| formula | symmetry | functional | formation energy [eV/atom] |
|---|---|---|---|
| In3ScAl2Sb6 | Pmm2, #25 | HSE | -0.30 |